DFT results

aqueous reaction with reactants CH3C(O)OOH and SiH2(OH)(SiH2PH2) and products CH3COOH and SiH2(OH)(OSiH2PH2), undissociated molecules at 1 mol/L in pure water, no explicit solvent by PBE0-D3(BJ)/SMD//B3LYP-D4 (remark: checked against only a few measurements) -> ΔG_rxn at 25 °C -508.9 kJ mol⁻¹
reaction between H2O2 and Y(OH)2(OYCl2(H2O))(H2O) in water yielding YCl2(OOH)(H2O) and Y(OH)3(H2O), undissociated molecules at 1 mol/L in pure water, no explicit solvent by PBE0-D3(BJ)/SMD//B3LYP-D4 (remark: checked against only a few measurements) -> ΔG_rxn at 25 °C 34.8 kJ mol⁻¹
aqueous reaction HF + H12N4O2Si4 (SMILES O[Si]1(O)N[SiH2]N[SiH2]N[SiH2]N1) → SiF(OH)2(NHSiH2NHSiH2NHSiH2NH2), undissociated molecules at 1 mol/L in pure water, no explicit solvent by ωB97M-V/SMD//B3LYP-D4 (remark: checked against only a few measurements; the continuum hydrates HF too weakly) -> ΔG_rxn at 25 °C -56.0 kJ mol⁻¹, electronic reaction energy -98.7 kJ mol⁻¹
aqueous reaction with reactants CH3C(O)OOH and SiH(OH)(GeH3)2 and products CH3COOH and Si(OH)2(GeH3)2, undissociated molecules at 1 mol/L in pure water, no explicit solvent by r²SCAN-D4/SMD//B3LYP-D4 (remark: checked against only a few measurements) -> ΔG_rxn at 25 °C -422.3 kJ mol⁻¹
aqueous reaction with reactants H2O2 and GeHF2(SiH3) and products H2O and GeF2(OH)(SiH3), undissociated molecules at 1 mol/L in pure water, no explicit solvent by r²SCAN-D4/SMD//B3LYP-D4 (remark: checked against only a few measurements) -> ΔG_rxn at 25 °C -381.1 kJ mol⁻¹
aqueous reaction with reactants H2O2 and SiH2(SiH3)2 and products SiH2(OOH)(SiH3) and SiH4, undissociated molecules at 1 mol/L in pure water, no explicit solvent by DLPNO-CCSD(T)/CBS//B3LYP-D4 plus ωB97M-V/SMD solvation (remark: checked against only a few measurements) -> ΔG_rxn at 25 °C -51.7 kJ mol⁻¹
aqueous reaction with reactants HF and GeF2(SiH3)2 and products GeF3(SiH3) and SiH4, undissociated molecules at 1 mol/L in pure water, no explicit solvent by PBE0-D3(BJ)/SMD//B3LYP-D4 (remark: checked against only a few measurements; the continuum hydrates HF too weakly) -> ΔG_rxn at 25 °C -41.5 kJ mol⁻¹
aqueous reaction H3PO4 + Hf(OH)3(OAl(OH)2(H2O)) → P(O)(OH)2(OHf(OH)3) + Al(OH)3(H2O), undissociated molecules at 1 mol/L in pure water, no explicit solvent by ωB97M-V/C-PCM//B3LYP-D4 (remark: checked against only a few measurements) -> ΔG_rxn at 25 °C 5.0 kJ mol⁻¹